| compound | space group | theory | result |
|---|---|---|---|
| SrMgB₂O₅ | No. 14 | r2SCAN meta-GGA | mean Bader basin volume (Sr) 16.4 Å³; mean Bader basin volume (Mg) 4.8 Å³; mean Bader basin volume (B) 1.6 Å³; mean Bader basin volume (O) 15.4 Å³ |
| barium iridium oxide (Ba₈IrO₂) | No. 12 | r²SCAN+rVV10 | magnetisation 0.016 T; spin polarisation at Fermi level 6 % |